First-principles data

Compound & Symmetry & System & Functional & Remark & Result \\
\hline
GeTe & - & 2D sheet & HSE06 & - & electron affinity 3.21 eV \\
Ga2GeSiO7 & Cm & (010) surface, 8.2 Å film & PBEsol & - & ionization energy 7.76 eV \\
Cs$_{3}$As$_{5}$O$_{9}$ & P31m, no. 157 & neutral vacant arsenic site (Va$_\text{As}$) (site 2 of 2), 34-atom cell & PBE & - & theoretical widest gap near the Fermi level 2.474 eV; theoretical gap between filled and empty levels 0.432 eV \\
Zr$_{3}$CP & R3c, no. 161 & - & PBEsol & doubtful: it includes the strain energy of another functional's geometry & formation energy -0.86 eV/atom \\
InAl$_{3}$C$_{3}$ & P$\bar{6}$m2, no. 187 & indium-site tin (Sn$_\text{In}$), 1 in 4 & rSCAN & - & density of states within about 0.4 eV of the Fermi level 0.242 states/eV per atom \\
Nb2CN & P-3m1 & - & PBEsol & - & formation energy -0.98 eV/atom \\
cubic Rb$_{2}$Se & - & (110) surface plane, 5.7 Å film & r2SCAN+D3(BJ)-ATM & - & electron affinity 1.19 eV \\
Hf$_{2}$ZrS$_{2}$Se$_{4}$ & Cm, no. 8 & 2D sheet, 2 layers & PBE+D3(BJ) & - & mean distance to the nearest neighbour 2.599 Å; height between the outermost atoms 9.281 Å; mean spacing of the layers 6.012 Å \\